Computed values

monoclinic AcCs2PuS4 (No. 10); r2SCAN+rVV10; absolute difference between majority- and minority-spin VBM energies: 1.55 eV; E_CBM(opposite spin) − E_CBM: 0.64 eV